PBEsol run on Zn6S2Se3Te (Cm) finished: lattice constant a = 13.16 Å, b lattice parameter = 3.978 Å, lattice constant c = 11.20 Å, volumetric mass density = 5.132 g/cm^3, nearest-neighbor distance averaged over all atoms = 2.388 Å, β (conventional cell) = 115.1 deg